Computed values

Task: estimate the r²SCAN+rVV10 result for an MFM capacitor at V = 0 (film: Pca21 Hf0.5Zr0.5O2 (001), both electrodes: TiN (111) with Ti termination) (8 cation planes thick, ordered alloy, rock-salt TiN strained to fit the film, single domain, polarization counted from cubic fluorite, with Ge in place of all the outermost cations at its top interface, polarized away from the top interface, at the interface that the polarization points toward) (remark: not checked against measurements; an interface reacted; the film became distorted at an interface; the film reconstructed here).
Answer: out-of-plane separation Δz between the film's outermost cations and the electrode's terminating plane 2.66 Å, intralayer buckling of the electrode's 1st layer 0.16 Å, areal charge density σ of the nearer electrode half from Bader analysis 5.87 e/nm², mean QTAIM charge of the outermost O atoms in the film -1.41 e and maximum O–cation rumpling at the film's termination (positive for O outward) 1.57 Å

Task: estimate the PBE0-D3(BJ)//ωB97X-D3(BJ) result for RuH3F2 + H2 → RuH4F + HF (gas-phase protonolysis) (remark: the same calculation in ωB97M-V missed its lab check on transition metals' reaction enthalpies).
Answer: molar reaction enthalpy Δ_rH at T = 298 K -22.2 kJ mol⁻¹

Q: What does a mean-field microkinetic model on r²SCAN+rVV10//rev-vdW-DF2 (worse than guessing on published processes) give for thermal ALD of Ru on Ru(10-11) from Ru(chd)(CO)3, then HCOOH (doses: 10 Pa for 2 s then 100 Pa for 10 s, with 5 s purges, chd: 1,3-cyclohexadiene) (remark: this model missed its lab check; the precursor already loosens a ligand as it lands; the model has no sink for the precursor's carbon, so any that stays limits growth; unlimited, CVD-like growth from an endless supply of gas, with solid C favoured)?
A: The net number of Ru atoms deposited per unit area per cycle at 300 °C is 22000 atoms/nm² and the net number of Ru atoms deposited per unit area per cycle at 400 °C is 120000 atoms/nm².

Task: estimate the r²SCAN+rVV10 result for the reaction W-O + H2S → W-SH + H-O of one molecule with one W-O bond in amorphous WO3 (at one 1.7 Å bond picked for a low transition state, with the attacked W bonded to 4 O, and the leaving O to 1 W, at the transition state) (remark: a learned potential made the glass; other bonds change too; its cells are open ones, with large voids; the attacked bond doesn't fully break).
Answer: net charge on the attacked W by Bader partitioning 2.94 e, atoms-in-molecules (AIM) net charge of the leaving oxygen -0.97 e, Bader charge q of the S from the incoming molecule -0.29 e and net Bader charge on the transferring H 0.46 e

Q: What does PBEsol give for the W2N (fcc metal with ordered N in half of its octahedral holes)(001) / hcp Ru(0001) junction (stacking from bottom to top, 5:15 coincidence cell, strain ≤ 1.8%, close-packed rows rotated by 4° from one crystal to the next) (remark: the same calculation in r2SCAN missed its lab check; an idealized interface)?
A: The work of adhesion of Ru on W2N is 4.29 J/m2.

Task: estimate the r²SCAN ΔSCF result for an O atom (neighbours Ga at 1.98 Å (which has 5 O), In at 2.03 Å (4 O), In at 2.16 Å (5 O); 2.78 Å from the defect) at an O vacancy (charge +2; the missing O was bonded to 1 In and 2 Ga; nearest metals In at 2.4 Å, Ga at 2.9 Å, In at 3.3 Å, Ga at 3.4 Å and Ga at 3.5 Å) in amorphous indium-gallium oxide (1:1 In:Ga) (remark: not checked against measurements; a learned potential made the glass; includes a lasting rearrangement of the glass; without the cell's charged background, about 0.2 eV higher per unit of positive charge).
Answer: O 1s core-level binding energy shift relative to the O average in the defect-free film 0.03 eV

Q: What does ωB97X-D3(BJ) give for gaseous Hf(N(CH3)2)3(NH2)?
A: The μ_tot is 0.42 D.

Q: What does G0W0@ωB97X-D3(BJ)//ωB97X-D3(BJ) give for gaseous Ni(OH)(dmap) (name: (1-dimethylamino-2-propoxo)(hydroxo)nickel) (remark: not checked against measurements)?
A: The binding energy of occupied level 31 counted down from the HOMO, degenerate levels counted once is 14.9 eV, the binding energy of occupied level 32 counted down from the HOMO, degenerate levels counted once is 15.2 eV, the binding energy of occupied level 33 counted down from the HOMO, degenerate levels counted once is 15.7 eV, the binding energy of occupied level 34 counted down from the HOMO, degenerate levels counted once is 15.8 eV, the binding energy of occupied level 35 counted down from the HOMO, degenerate levels counted once is 16.3 eV and the binding energy of occupied level 36 counted down from the HOMO, degenerate levels counted once is 16.4 eV.

Q: What does HSE06 give for the Si_Hf–W_Hf pair in baddeleyite-type HfO2 (charge -1, spin 1/2, about C1 symmetry, nucleus: Hf with 7 O at 2.05 to 2.26 Å, 3.37 Å from the atom with the most spin) (remark: may be spin-contaminated)?
A: The atomic spin population (Voronoi partitioning) is 0.005 electrons, the PAW-sphere s spin population of the atom is 0.001 electrons and the N_d↑ − N_d↓ in the atom's PAW sphere is 0.004 electrons.

Q: What does ωB97M-V//ωB97X-D3(BJ) give for the gas-phase dissociative ionization e⁻ + NbF5(NMe3) → NbF5 + NMe3⁺ + 2 e⁻ (remark: not checked against measurements)?
A: The thermodynamic threshold (T = 0 K) is 9.05 eV.

Q: What does DD-PBE0 on HSE06 geometries give for Al on Si's site next to Ti on Hf's site in HfSiO4 [I41/amd] (charge +1, spin 1, about C1 symmetry, nucleus: Hf with 8 O at 2.05 to 2.29 Å, 2.2 Å from the atom with the most spin) (remark: hardly checked against measurements for such a metal; the isotropic part lacks core polarization)?
A: The Hf-177 isotropic HFCC is -7.11 MHz and the ¹⁷⁷Hf anisotropic hyperfine parameter b (A∥ = a + 2b) is -0.41 MHz.

Q: What does HSE06 on r²SCAN geometries give for an O atom (bonded to 3 Ga; 2.27 Å from the defect) at an O vacancy with one H 2.9 Å away (charge -1; as H on metal; the missing O was bonded to 4 Ga; the metals nearest to the vacant site are Ga at 1.4 Å, Ga at 1.5 Å, Ga at 2.4 Å, Ga at 3.5 Å and Ga at 3.8 Å) in amorphous indium-gallium oxide (1:5 In:Ga) (remark: such values missed their lab check; a learned potential made the glass; metals trap two of the electrons, and in HSE06 such forms are almost never as stable as charge +1)?
A: The NQCC C_Q for ¹⁷O is 5.57 MHz.

Q: What does r²SCAN with semicore states give for a Ga atom (bonded to 4 O at 1.83 to 1.93 Å) in amorphous In-Ga-Zn-O (In:Ga:Zn = 1:3:6) (melt-quench model no. 7, without defects) (remark: such values missed their lab check; a learned potential made the glass)?
A: The ⁷¹Ga quadrupole coupling constant (C_Q) is 18.1 MHz.

Task: estimate the r2SCAN result for Fe on Mo's site in MoSi2 [I4/mmm].
Answer: Bader charge on Fe 0.08 e, local magnetic moment on Fe 1.83 μ_B, d_min(Fe-Si) 2.56 Å and d_min(Fe-Mo) 3.21 Å

Task: estimate the PW6B95-D3(BJ)//ωB97X-D3(BJ) result for the ligand redistribution RhH(CO)4(g) + In(CH3)3(g) → Rh(CH3)(CO)4(g) + InH(CH3)2(g) (remark: not checked against measurements).
Answer: molar reaction enthalpy Δ_rH at T = 298 K 48.9 kJ mol⁻¹

Q: What does binary-encounter-Bethe (BEB) theory on Hartree-Fock orbitals with an ωB97M-V threshold give for gaseous InMe2(NSi2H6) (name: (disilylamido)dimethylindium) (remark: this method missed its lab check)?
A: The maximum of the total ionization cross section σ_ion(E) for electron collisions is 19.9 Å².